Ti<sub>4</sub>MnPd<sub>3</sub> (space group P4/mmm) by PET-OMat-S (machine-learned potential) → atomic volume 15 A^3/atom
CaSrSTe (space group R3m) by MS1 → atomic volume 31 A^3/atom